First-principles data

[PBE+D3(BJ)] AlCl₃ (C2/m), two-dimensional (2D) nanosheet, layer count 2: average nearest-neighbour interatomic distance = 2.332 Å, separation of the outermost nuclei along the surface normal = 8.568 Å, mean layer spacing = 5.898 Å
[PBEsol] CoNiGeSi (Pmn21), (010) surface, 10.5 Å film: average nearest-neighbour interatomic distance = 2.294 Å, vertical distance between the film's topmost and bottommost nuclei = 9.756 Å, minimum nearest-neighbour distance = 2.249 Å
[LDA] β-Nb2N (P-31m), (11-20) surface, 5.2 Å film: average nearest-neighbour interatomic distance = 2.060 Å, vertical distance between the film's topmost and bottommost nuclei = 3.887 Å, minimum nearest-neighbour distance = 2.042 Å
[PBEsol] Ni₂Ge (P6₃/mmc), (11-20) facet, slab thickness = 7.9 Å: average nearest-neighbour interatomic distance = 2.350 Å, vertical distance between the film's topmost and bottommost nuclei = 6.176 Å, minimum nearest-neighbour distance = 2.257 Å
[PBEsol] SnGe₃Te₄ (Cm), (010) facet, slab thickness = 8.4 Å: average nearest-neighbour interatomic distance = 2.801 Å, vertical distance between the film's topmost and bottommost nuclei = 6.634 Å, minimum nearest-neighbour distance = 2.767 Å
[PBE] hcp Co, (0001) facet, slab thickness = 14.1 Å: average nearest-neighbour interatomic distance = 2.444 Å, vertical distance between the film's topmost and bottommost nuclei = 12.00 Å, minimum nearest-neighbour distance = 2.425 Å
[r²SCAN] LaSO (Cmce), (110) facet, slab thickness = 10.7 Å: average nearest-neighbour interatomic distance = 2.217 Å, vertical distance between the film's topmost and bottommost nuclei = 9.960 Å, minimum nearest-neighbour distance = 2.090 Å
[LDA] RuNi, (100)-oriented film, approximately 8 Å thick, {111} in cubic notation, with copper replacing the outermost nickel: average nearest-neighbour interatomic distance = 2.499 Å, separation of the outermost nuclei along the surface normal = 6.418 Å, separation between a replacement atom and the closest atom in the rest of the thin film = 2.528 Å
[PBE+D3(BJ)] In₂SeS (P3m1), two-dimensional (2D) nanosheet, layer count 2: average nearest-neighbour interatomic distance = 2.599 Å, separation of the outermost nuclei along the surface normal = 13.39 Å, mean layer spacing = 8.018 Å
[PBE] CoNiAl₂ (Pmm2), (110) facet, slab thickness = 6.5 Å: average nearest-neighbour interatomic distance = 2.433 Å, vertical distance between the film's topmost and bottommost nuclei = 4.674 Å, minimum nearest-neighbour distance = 2.372 Å
[PBEsol] CaCo2As2 (I4/mmm), (101) surface, 7.4 Å film: average nearest-neighbour interatomic distance = 2.379 Å, vertical distance between the film's topmost and bottommost nuclei = 6.503 Å, minimum nearest-neighbour distance = 2.210 Å
[PBE] hexagonal close-packed Rh, (11-20) facet, slab thickness = 6.8 Å: average nearest-neighbour interatomic distance = 2.620 Å, vertical distance between the film's topmost and bottommost nuclei = 5.205 Å, minimum nearest-neighbour distance = 2.603 Å